Calculations on an O atom (bonded to 1 In, 1 Ga and 2 Zn; 3.82 Å from the defect) at an O vacancy (charge 0; the missing O was bonded to 2 In and 1 Zn; nearest metals Zn at 1.7 Å, In at 1.9 Å, In at 2.4 Å, Zn at 2.9 Å and Zn at 3.1 Å) in InGaZnO4 quenched into the amorphous state at 270 K ps⁻¹ with HSE06 on r²SCAN geometries (remark: such values missed their lab check; a learned potential made the glass) yield a ¹⁷O NMR quadrupolar coupling parameter C_Q of 3.30 MHz.